First-principles data

TiO2:In,F (α-PbO2 structure, 2 In_Ti and 2 F_O per cell of 8 f.u.), lowest arrangement found, stress-free by PBEsol (remark: the same calculation in r2SCAN+rVV10 missed its lab check; these methods wrongly put other TiO2 phases below rutile; the α-PbO2-type cell's phonons weren't tested) => ΔE vs. rutile -29.0 meV per formula unit